Formula & Symmetry & Method & Result \\
\hline
ScAl$_3$N$_4$ & Amm2 & the study of doping limits (r²SCAN, against HSE06's band edges) & n-type doping limit below the conduction band minimum -1.02 eV; E$_{pin}$(p-type) − E$_{VBM}$ 0.95 eV; higher of the two doping limits, each measured into the gap from its band edge 0.95 eV \\
Ba$_2$NdBiO$_6$ & C2/m & the study of doping limits (r²SCAN, against HSE06's band edges) & n-type doping limit below the conduction band minimum 0.21 eV; E$_{pin}$(p-type) − E$_{VBM}$ 1.17 eV \\
Hg$_2$CdSe$_3$ & Cc & the study of doping limits (r²SCAN+rVV10, against HSE06's band edges) & n-type doping limit below the conduction band minimum -0.86 eV; E$_{pin}$(p-type) − E$_{VBM}$ -0.05 eV \\
SrPH & R3m & the study of doping limits (r²SCAN, against HSE06's band edges) & n-type doping limit below the conduction band minimum 0.33 eV; E$_{pin}$(p-type) − E$_{VBM}$ -0.03 eV \\